When a sheet of HfSnPt2S8 is calculated with r2SCAN+rVV10, the calculated band gap is 1.3 eV. We ran GGA-PBE on Zr₃CN [No. 161] and found that its density of states within about 0.4 eV of the Fermi level is 0.613 states/eV per atom. When TaNbVN₃ [No. 156] is calculated with GGA-PBE, the formation energy is -1.1 eV/atom. We ran rSCAN on a (112̄0) slab of CdHgTe₂ [No. 156] (thickness t = 9.2 Å) and found that its ionization potential is 5.5 eV. When Na₈Tl₂Cl₃F₅Br₂ [No. 6] is calculated with BLYP, the electron effective mass is 1.19 m_e. We ran GGA-PBEsol on the (0001) surface of hcp Pb [P63/mmc] (17.5 Å film) and found that its surface energy is 0.3 J/m2. Measurements on Pb (fcc, Fm-3m) find a mean surface energy of 0.56 J/m². When Cu₂AlGaS₄ [No. 82] is calculated with HSE, the calculated band gap is 2.4 eV. When a (100) slab of hafnium oxide [No. 137] (thickness t = 10.7 Å) is calculated with HSE06@PBE, the electron affinity is 1.4 eV. Experimentally, HfO2 (phase not stated) has an electron affinity of 2.7 eV. When a (110) slab of rock-salt indium nitride (thickness t = 9.8 Å) is calculated with optB86b-vdW, the calculated band gap is 0.0 eV. Experiment gives bulk InN (phase not stated) a band gap of 0.7 eV (approximate, revised value). When an isolated sheet of HfZrSn₂S₈ [No. 6] (2L) is calculated with rev-vdW-DF2, the ionization potential is 6.8 eV. When Zn-site Ag (Ag_Zn) in Cd₂ZnTe₃ [No. 8] (substituted fraction x = 1/5) is calculated with GGA-PBEsol, the substitution energy is 1.2 eV. We ran r²SCAN on a neutral H vacancy (V_H) in fluorite-type lutetium dihydride [No. 225] (cell size N_atoms = 24) and found that its mean outward shift of the defect site's first shell of neighbours is -0.010 Å and its largest shift of a host atom is 0.029 Å. When the neutral H interstitial (Hᵢ) in B4 zinc oxide (36-atom simulation cell, O-rich chemical potentials) is calculated with MACE-MPA-0 (machine-learned potential), the formation energy is 0.7 eV. We ran r²SCAN on the (110) surface of L10 MnGa [P4/mmm] (7.7 Å film) and found that its density of states within about 0.2 eV of the Fermi level is 0.583 states/eV per atom, its spin polarisation near the Fermi level is -44.18 % and its largest spin moment on one atom is 3.729 μB. When a neutral Si vacancy (next to 9 Si, 1 Ti, 1 W and 3 Zr) in ZrTiWSi6 [P2] (36-atom cell, from the pure elements) is calculated with GGA-PBEsol, the formation energy is 2.7 eV. When rutile ruthenium dioxide is calculated with GGA-PBEsol, the density of states within about 0.2 eV of the Fermi level is 0.561 states/eV per atom.